Calculated properties

r2SCAN+rVV10+SOC run on sodium thallium oxide NaTlO₂ [P6₃/mmc, #194], Hg(Na) defect, 1 out of 8 finished: substitutional energy = 2.9 eV
PBEsol run on perovskite TiGdO₃, (100)-oriented surface, 5.6-Å-thick slab finished: nearest-neighbor distance averaged over all atoms = 1.965 Å, distance between the top and bottom atomic planes of the slab = 4.657 Å, shortest interatomic distance = 1.833 Å